We ran MS2 on a Cu_{Sc}[0] center in cubic ScNi4Cu in F-43m, no. 216 (24-atom cell) and found that its density of states within about 0.4 eV of the Fermi energy is 0.901 states/eV per atom.
We ran r²SCAN+D3(BJ) on AsSb5 in Cm and found that its density of states within about 0.4 eV of the Fermi energy is 0.127 states/eV per atom.